DFT results

Pt2CuAl2 in #156
functional: EAM (force field)
single-crystal elastic constant C11: 117.9 GPa
single-crystal elastic constant C12: 127.8 GPa
single-crystal elastic constant C13: 84.84 GPa
single-crystal elastic constant C33: 160.2 GPa
single-crystal elastic constant C44: 14.04 GPa

Zr3PdAu5Al3 in #44
functional: optB88-vdW
average DOS within approximately ±0.4 eV of the Fermi level: 0.344 states/eV per atom

PbCO2Cl in #12, -2% biaxial strain in the (010) plane
functional: SOGGA
average electronic part of the relative permittivity: 4.771
long-wavelength index of refraction (isotropic average): 2.184

CsNa2BN2 in I4/mmm
functional: DFT (LDA)
cell volume per atom: 16 A^3/atom